Calculated properties

We ran DFT (r2SCAN) on the Co-Ni-Pt compound Co₂Ni₂Pt₃ in #12 and found that its N(E_F) is 0.84 per eV per atom.

We ran DFT (r2SCAN) on the Sc-Ti compound Sc₅Ti in #65 and found that its N(E_F) is 0.89 per eV per atom.

When ScZrIn2 in Cmmm is calculated with DFT (r2SCAN), the N(E_F) is 0.50 per eV per atom.

We ran DFT (r2SCAN) on hafnium oxide (Hf₃O) in #167 and found that its N(E_F) is 0.25 per eV per atom.

When the La-Rh-Zn compound La₃Rh₄Zn₇ in #12 is calculated with DFT (r2SCAN), the N(E_F) is 0.45 per eV per atom.

We ran DFT (r2SCAN) on rhodium iridium sulfide (Rh₅IrS₈) in #216 and found that its N(E_F) is 0.41 per eV per atom.

When Y5Ni2Si in I4/mcm is calculated with DFT (r2SCAN), the N(E_F) is 0.87 per eV per atom.

We ran DFT (r2SCAN) on SrNiRh in Imma and found that its N(E_F) is 0.62 per eV per atom.

When iron sulfide (Fe₃S₈) in #148 is calculated with DFT (r2SCAN), the N(E_F) is 0.12 per eV per atom.

When the Sc-Hf-Ni compound ScHfNi₄ in #216 is calculated with DFT (r2SCAN), the N(E_F) is 0.68 per eV per atom.

We ran DFT (r2SCAN) on Ti₄CP₂ in #55 and found that its N(E_F) is 0.71 per eV per atom.

When LaMnRuAs2 in I-4m2 is calculated with DFT (r2SCAN), the N(E_F) is 0.45 per eV per atom.

When the Sr-Pt-Al compound Sr₂Pt₂Al in #15 is calculated with DFT (r2SCAN), the N(E_F) is 0.27 per eV per atom.

When the Y-Mn-Al compound Y₆MnAl₂ in #189 is calculated with DFT (r2SCAN), the N(E_F) is 0.59 per eV per atom.

We ran DFT (r2SCAN) on Mg3Ni2Sn3 in Cmcm and found that its N(E_F) is 0.41 per eV per atom.

When palladium tantalum sulfide (PdTa₄S₈) in #194 is calculated with DFT (r2SCAN), the N(E_F) is 0.46 per eV per atom.